Simulation summary

| Compound | Space group | Functional | Splitting between the top valence band and the next same-spin band [eV] |
|---|---|---|---|
| Mg30NiNbO32 | P4/mmm | r²SCAN+U | 0.00 |